formula; case; theory; remark; result
the gas-phase reaction Co(acac)(CO)2 + H2 → CoH(CO)2 + Hacac; acac: acetylacetonato; CCSD(T)//PBE0-D3(BJ); "not checked against measurements; the saddle lies below the separated products; a ground state's spin is unsure; oxidative addition wasn't searched"; H_TS − ΣH(separated reactants) at 298 K, one step 106.7 kJ mol⁻¹
the gas-phase protolysis SiH2I2 + HCl → SiHClI2 + H2; -; PBE0-D3(BJ)//ωB97X-D3(BJ); the same calculation in ωB97M-V missed its lab check on activation energies; activation enthalpy at 298 K relative to the separated reactants on the singlet surface 137.6 kJ mol⁻¹